DFT results

Compound	Space group	Case	Theory	Average DOS within approximately ±0.2 eV of the Fermi level [states/eV per atom]
Sn2SeTe	Pmn21	on the lattice of Ge2SeTe	rev-vdW-DF2	0.076